First-principles data

B3LYP-D4/C-PCM predicts that the intermediate in the aqueous cleavage of the Si-O bond of Si(OH)3-OSi(NH2)3 (a cluster model of silicon oxynitride) by HF2⁻ (3 further explicit waters, etchant at 1 mol/L, associative path; at this point: adduct) has a Si–O distance to the leaving group of 1.663 Å, a new Si–F bond length of 1.785 Å and a bond angle between the newly attached and departing groups of 88 degrees.

ωB97M-V/SMD//B3LYP-D4 predicts that the intermediate in the aqueous cleavage of the Si-Si bond of SiH2(SiH3)-SiH3 (a cluster model of silicon) by F⁻ (no further explicit waters, etchant at 1 mol/L, associative path; at this point: adduct) has a WBI(Si–Si_leaving) of 0.78, an intrinsic atomic orbital partial charge on the central silicon atom of 0.59 e, a leaving Si atom charge (IAO) of 0.14 e and a WBI(Si–F, new bond) of 0.34.

ωB97M-V/C-PCM//B3LYP-D4 gives the wet-etch reaction in which liquid water breaks the Si-Si bond of silicon modeled as a SiH2(SiH3)-SiH3 cluster (4 further explicit waters, in pure water, direct path with no adduct) (remark: this method missed its lab check) a Gibbs free energy of the reactant complex relative to the separated reactants at 25 °C of 33.1 kJ/mol, a relative free energy of the TS (Si-O formation, Si-Si cleavage and 4 H transfers, separated reactants = 0, 25 °C) of 142.5 kJ/mol and a free energy of the product complex with respect to the isolated reactants at 25 °C of -40.1 kJ/mol.

transition-state theory with Eckart tunneling on PBE0-D3(BJ)//ωB97X-D3(BJ) predicts that the gas-phase ligand exchange Mo(CH2CHCH2)Cp(CO)2 + Al(C2H5)3 → Mo(C2H5)Cp(CO)2 + Al(CH2CHCH2)(C2H5)2 (remark: not checked against measurements) has a log₁₀[k∞(100 °C)/(cm³ molec⁻¹ s⁻¹)] of -31.3, a log₁₀[k∞(200 °C)/(cm³ molec⁻¹ s⁻¹)] of -28.1, a log₁₀[k∞(300 °C)/(cm³ molec⁻¹ s⁻¹)] of -25.9 and a log₁₀[k∞(400 °C)/(cm³ molec⁻¹ s⁻¹)] of -24.4.

harmonic transition-state theory on RPBE//rev-vdW-DF2 gives the Ir(acac)(CO)2* → Ir(CO)2* + acac* step on iridium (111) precovered with 23.0 B per nm² (1.61 nm² cell, acac: acetylacetonate) (remark: the layer has a lower arrangement that the search missed; the search may have missed a lower arrangement of the layer; DFT didn't follow the whole path; may be too fast, as any rise to the separated fragments isn't counted) a log10 of the forward rate coefficient in s⁻¹ at 200 °C of 8.8, a log10 of the forward rate coefficient in s⁻¹ at 300 °C of 9.7, a log10 of the forward rate coefficient in s⁻¹ at 400 °C of 10.4 and a base-10 logarithm of the reactive sticking coefficient at 300 °C of -5.9.

HSE06 on r2SCAN geometries gives an O atom (bonded to 2 In, 1 Ga and 1 Zn; 3.02 Å from the defect) at interstitial H (charge -1; as a hydroxyl; nearest metals Ga at 2.5 Å, In at 2.7 Å, Ga at 2.9 Å, In at 2.9 Å and Ga at 3.1 Å) in amorphous InGaZnO_x (In/Ga/Zn molar ratio 2/3/1) (remark: such values missed their lab check; a learned potential made the glass; metals trap two of the electrons, and in HSE06 such forms are almost never as stable as charge +1) a ¹⁷O quadrupole coupling constant (C_Q) of -1.50 MHz.

HSE06 predicts that tantalum at the hafnium position neighboring silicon at the hafnium position (Ta_Hf–Si_Hf) in monoclinic hafnia (charge 0, spin 1/2, about C1 symmetry, nucleus: O with 1 Si at 1.67 Å and 2 Hf at 2.11 to 2.17 Å, 1.67 Å from the atom with the most spin) has a ¹⁷O isotropic hyperfine coupling constant of -50.8 MHz, a ¹⁷O anisotropic HFCC A_aniso (A∥ = A_iso + 2A_aniso) of -9.28 MHz, a ¹⁷O quadrupolar coupling constant CQ of -3.01 MHz, a quadrupolar asymmetry parameter ηQ of 0.61, a Voronoi spin population of the atom of 0.055 electrons and an atomic s spin population ρs (PAW sphere) of 0.006 electrons.

DD-RSH-CAM predicts that Ta on C's site in Si2CN4 in Aea2 (remark: the carriers may be the host's own; a charge may not be stable; a further charge may be stable; this method missed its lab check) has a lowest charge state that is stable of -5 e.

harmonic transition-state theory on RPBE//rev-vdW-DF2 gives the reaction (CH3)2NNH2* → N(CH3)2* + NH2* on Rh(111) precovered with 1.3 hfac per nm² (1.57 nm² cell, hfac: hexafluoroacetylacetonate) (remark: may be too fast, as any rise to the separated fragments isn't counted) a log10 of the forward rate coefficient in s⁻¹ at 200 °C of 9.0, a log10 of the forward rate coefficient in s⁻¹ at 300 °C of 9.9 and a log10 of the forward rate coefficient in s⁻¹ at 400 °C of 10.6.

ωB97M-V//r2SCAN+rVV10 predicts that the reaction Zr* + 4 F* + HI(g) → ZrF3I(g) + HF(g) at the added Zr atom (originally bonded to 6 F) on β-ZrF4(100) with one extra ZrF4 unit (1.54 nm² cell) (remark: r2SCAN+rVV10 missed its lab check on which materials etch) has an overall reaction energy per removed atom of 2.40 eV.

HSE06 + one-dimensional multiphonon theory gives an interstitial oxygen atom neighboring an interstitial fluorine atom (O_i–F_i) in diamond cubic silicon (net spin 1 μB at charge 0 and 0 μB at charge -1, in a metastable form at charge 0) (remark: one charge is never the lowest (negative U); from an extrapolated curve; near or past the s-wave limit, so it only shows fast capture; such values missed their lab check badly, and real capture can be far faster) a hole capture cross section by direct multiphonon emission at 300 K for the defect in charge state -1 of 7.3e-13 cm², a hole capture cross section by direct multiphonon emission at 150 K for the defect in charge state -1 of 1.7e-12 cm², a hole capture cross section by direct multiphonon emission at 450 K for the defect in charge state -1 of 4.2e-13 cm², a direct multiphonon rate coefficient for hole capture at T = 300 K into the defect with initial charge q = -1 of 1.1e-05 cm³/s and an activation energy of the hole capture cross section near 300 K for charge state -1 of -0.04 eV.

r²SCAN gives scandium-doped HfO2 in the polar Pca2_1 phase, Sc on 12.5% of cation sites with compensating V_O on 3.12% of O sites ((111) film at +2% biaxial strain, one quasi-random Hf28Sc4O62 cell, uniform polarization reversal through the tetragonal structure) (remark: not checked against measurements; the tetragonal structure is distorted) an energy barrier for polarization reversal of 39.8 meV per formula unit, an energy difference between the reversed and initial states at fixed dopant positions of 14.0 meV per formula unit and a Psp (half the switching charge along c) of 40.1 μC cm⁻².

r2SCAN-D4//ωB97X-D3(BJ) gives the gas-phase dissociative electron attachment e⁻ + Mo(CO)(PMe3) → Mo(PMe3)⁻ (as loosely held pieces) + CO (remark: not checked against measurements) a thermochemical onset at 0 K of 1.78 eV.

r2SCAN+rVV10 predicts that the reaction Si-O + H2S → Si-SH + H-O of one molecule with one Si-O bond in amorphous Si36F8O68 representing fluorosilicate glass (SiOF) with 7 at.% F (at one 1.62 Å bond picked for a low transition state, with the attacked Si bonded to 1 F and 3 O, and the leaving O to 2 Si at an angle of 122° to the bond) (remark: the glass is a bond-switching model) has a ZPE(pre-reaction complex) − ZPE(free molecule) − ZPE(empty glass) of 0.07 eV, a ZPE correction to the barrier measured from the separated reactants (free gas and empty glass) of -0.01 eV and a ZPE correction to the reaction energy (from the gas-phase molecule and pristine glass) of 0.14 eV.

r2SCAN with half a core hole gives an O atom (neighbours Zn at 1.92 Å (which has 4 O), Zn at 1.95 Å (4 O), In at 2.09 Å (6 O); 3.96 Å from the defect) at an O vacancy (charge 0; the missing O was bonded to 2 In and 2 Zn; nearest metals In at 1.5 Å, Zn at 1.9 Å, In at 2.6 Å, Zn at 3.0 Å and Zn at 3.0 Å) in non-crystalline In-Zn oxide of metal composition In:Zn = 1:2 (1 eV broadening, energy scale calibrated to ZnO's measured peak) (remark: not checked against measurements; a learned potential made the glass) an O K-edge absorption cross section at the 1st of 5 peaks of 0.87 Mb, a X-ray absorption cross-section σ at the 2nd of 5 O K-edge peaks of 0.84 Mb, an absolute height of the 3rd of 5 oxygen K-edge absorption peaks of 0.78 Mb, a photoabsorption cross-section σ at O K-edge peak 4 of 5 of 0.77 Mb and a photoabsorption cross-section σ at O K-edge peak 5 of 5 of 0.56 Mb.

PBEsol on HSE06 geometries gives selenium at the oxygen position (Se_O) in bixbyite indium(III) oxide (charge +1, spin 1/2, about C1 symmetry, nucleus: In with 6 O at 2.16 to 2.22 Å, 3.44 Å from the atom with the most spin) (remark: this charge is never the stable one) a quadrupolar coupling constant CQ of ¹¹⁵In of 165 MHz and a Voronoi spin population of the atom of -0.003 electrons.

ωB97M-V//ωB97X-D3(BJ) predicts that gaseous CoCl2(AsH3) (name: (arsine)dichlorocobalt) has a cobalt 3d content of the orbital containing the added electron in the fragmented negative ion of 95 % and a spatial extent (rms radius) of the excess-electron orbital in the fragmented anion of 0.9 Å.

PBEsol ΔSCF on r2SCAN+rVV10 geometries predicts that a surface Si atom (bonded to 4 Ni and Si, and to N of the adsorbate; level with the adsorbate-free surface's top heavy atom) beside intact adsorbed tBuNH2 on clean NiSi(010) surface (indexed in Pnma with b as the shortest axis) (coverage 0.89 per nm²) (remark: its lab check passed, but had no case like this; the thin slab distorts; the surface is metastable, as it has a lower form) has a Si 2p3/2 core-level binding energy (CLBE, Fermi-level reference, aligned to one measured peak) of 100.01 eV and a XPS chemical shift of Si 2p3/2 from the substrate component of 0.24 eV.

GGA-PBEsol gives a 4-atom Pt cluster on bare RuAl(110) (unreacted with the surface) (remark: the same calculation in r2SCAN+rVV10 missed its lab check; a larger cell may hold a lower, longer shape) an energy of the non-flat (heaped or upright) geometry referenced to the flat-lying geometry of 1.43 eV.

r²SCAN predicts that a Zn atom (bonded to 3 O and 1 H; to 4 O without the defect; 1.66 Å from the defect) at an O vacancy holding two H (charge 0; as two H on metals; the missing O was bonded to 2 Ga and 2 Zn; nearest metals Zn at 1.9 Å, Ga at 2.0 Å, Ga at 2.1 Å, Zn at 2.4 Å and Zn at 3.4 Å) in amorphous InGaZnO_x (In/Ga/Zn molar ratio 1/3/2) (remark: not checked against measurements; a learned potential made the glass; with the core hole its sign may differ) has a ΔEB(Zn 1s, initial state) with respect to the pristine-film Zn average of 0.32 eV and an initial-state Zn 1s core-level binding energy shift relative to the same atom in the defect-free structure of 0.32 eV.

transition-state theory on RPBE with r2SCAN+rVV10's prefactor gives a single adatom of Co on Mo(110) with one quarter of its top-layer sites taken by Mg (remark: not checked against measurements; functionals disagree on its spin; the added element's arrangement is assumed) a site-to-site jump frequency per path along the easiest direction at 25 °C of 6.8e-07 s⁻¹, a site-to-site jump frequency per path along the easiest direction at 100 °C of 0.0046 s⁻¹, a site-to-site jump frequency per path along the easiest direction at 250 °C of 110 s⁻¹ and a site-to-site jump frequency per path along the easiest direction at 400 °C of 28000 s⁻¹.

GGA-PBEsol gives TiO2:Nd,Ta (rutile, 1 Nd_Ti + 1 Ta_Ti in 16 f.u.) (lowest arrangement found, stress-free, space group Cm, the ideal rutile cell's axes a ≤ b) (remark: the same calculation in r2SCAN+rVV10 missed its lab check; the rutile cell is partly reconstructed; the rutile cell can't hold a distortion that may lower it; the cell is polar, so this may be a frozen ferroelectric's response; undoped rutile TiO2 comes out much too soft) a soft-mode frequency ωs in the a direction of 81 cm⁻¹, a soft-mode wavenumber along b of 81 cm⁻¹, a soft phonon frequency for polarization along c of 60 cm⁻¹, a soft-mode fraction of the ionic dielectric constant along a of 0.38, a Δε_soft/ε_ion along b of 0.38 and a soft-mode share of the c-axis lattice permittivity of 0.44.

PBEsol on HSE06 geometries predicts that Ge on Ga's site next to Zn on Ga's site in beta-Ga2O3 in C2/m (charge +1, spin 1/2, on the Ga site with 4 O at a mean 1.84 Å and the Ga site with 4 O at a mean 1.84 Å, about C1 symmetry, nucleus: Ge with 4 O at 1.74 to 1.78 Å, part of the defect, 4.73 Å from the atom with the most spin) has a ⁷³Ge NQCC (eQV_zz/h) of -18.4 MHz and a Voronoi spin population of the atom of 0.000 electrons.

HISS predicts that an O vacancy with added S near the interface of amorphous HfO2 on amorphous InGaZnO4 (0.0 Å into the amorphous HfO2 from interface 1) (remark: one site in one model; shallow levels aren't counted; the defect moves or rebonds away from this site; includes a wider rearrangement of the stack; a more oxidized form may be more stable) has a q(EF = E_VBM), a-InGaZnO4 of 6 e and a q(EF = E_CBM), a-InGaZnO4 of 0.00 e.